Computed values

crystal; case; method; remark; ²⁷Al isotropic hyperfine coupling constant [MHz]; ²⁷Al anisotropic hyperfine constant b (A∥ = a + 2b) [MHz]
aluminum nitride; zirconium-on-aluminum substitution next to a hydrogen interstitial defect (Zr_Al–H_i), charge +1, spin 1/2, about Cs symmetry, nucleus: Al with 4 N at 1.88 to 1.90 Å, 3.63 Å from the atom with the most spin; r2SCAN on HSE06 geometries; "this charge is never the stable one; the isotropic part lacks core polarization"; 9.14; 0.88
sapphire (aluminum oxide); chromium-on-aluminum substitution (Cr_Al), charge -2, spin 5/2, about C3 symmetry, nucleus: Al with 6 O at 1.80 to 2.10 Å, 2.87 Å from the atom with the most spin, mean of 3 alike; DD-PBE0 on HSE06 geometries; the isotropic part lacks core polarization; 0.21; 0.78